We ran DFT (PBE) on InAlSbAs (R3m) (on the lattice of InGaSbAs) and found that its DOS at the Fermi level is 0.033 states/eV per atom.
When Pb<sub>3</sub>Sn (P3m1, No. 156) is calculated with DFT (PBE) (remark: doubtful), the DOS at the Fermi level is 0.224 states/eV per atom.
We ran DFT (PBEsol) on Al2HgSn (Cm) and found that its DOS at the Fermi level is 0.436 states/eV per atom.
We ran TPSS on NiZnGa2 (P-3m1) and found that its DOS at the Fermi level is 0.507 states/eV per atom and its average Fermi velocity is 7.947 10⁵ m/s.
We ran DFT (PBE) on SiTi (Fm-3m, No. 225) and found that its DOS at the Fermi level is 0.281 states/eV per atom and its average Fermi velocity is 3.254 10⁵ m/s.
When MoZrP (P-62m, No. 189) (under biaxial strain of +1.6% in the (0001) plane) is calculated with DFT (PBE), the DOS at the Fermi level is 0.428 states/eV per atom.
We ran DFT (r2SCAN) on tetragonal Au2ZnSnTe4 (I-42m, tetragonal) (shear strain of +1.12% between the [110] and [001] directions) and found that its DOS at the Fermi level is 0.135 states/eV per atom.
When Mn6AuGaC2 (P4/mmm) (+0.5% biaxial strain in the (100) plane) is calculated with PW91, the DOS at the Fermi level is 0.622 states/eV per atom, the electron spin polarization in an energy window around E<sub>F</sub> is -40.57 % and the maximum spin magnetic moment on a single atom is 3.100 Bohr magnetons.
We ran DFT (PBE) on BC<sub>2</sub>O (P222<sub>1</sub>, No. 17) and found that its DOS at the Fermi level is 0.291 states/eV per atom.
We ran DFT (r2SCAN) on GaAu<sub>2</sub>Gd<sub>2</sub>Sb (P-6m2, No. 187) and found that its DOS at the Fermi level is 0.456 states/eV per atom and its maximum spin magnetic moment on a single atom is 7.116 Bohr magnetons.
When HfYC<sub>2</sub> (R-3m, No. 166) (in the YNbC<sub>2</sub> lattice) is calculated with DFT-LDA, the DOS at the Fermi level is 0.422 states/eV per atom and the average Fermi velocity is 6.505 10⁵ m/s.
We ran DFT (PBE) on Pt<sub>4</sub>YLaGe<sub>4</sub> (P4mm, No. 99) and found that its DOS at the Fermi level is 0.552 states/eV per atom.